Computed values

C in Fd-3m, Mn on C's site, net spin 1 μB at charge 0 and 0 μB at charge -1 by DFT-HSE06 (remark: such values missed their lab check) => emission width at 0 K (electron capture at charge 0) 0.13 eV, emission width at 0 K (hole capture at charge -1) 0.13 eV
bimolecular gas-phase insertion step SiF2 + SiCl(CH3)3 → CH3Si(CH3)2SiClF2 by PBE0-D3(BJ)//ωB97X-D3(BJ) => reaction enthalpy at 298 K -139.1 kJ/mol